First-principles data

BaZnSbF (P4/nmm) was studied in r²SCAN+rVV10, where its shear modulus equals 21 GPa and its Young's modulus equals 55 GPa.

Within r2SCAN meta-GGA, TiNbN3 (R-3) is found to have a computed least direct gap of 1.37 eV.